Computed values

## RuCo2Si3 (P4/mmm)
DFT-PBEsol results
volume: 11.1 Å³ per atom

## MgCu4P2 (P42/mnm), -0.8% equibiaxial strain in (001)
SevenNet-0 (machine-learned potential) results
energy relative to the unstrained cell: 0.680 meV/atom
mean in-plane stress, positive in tension: -1.028 GPa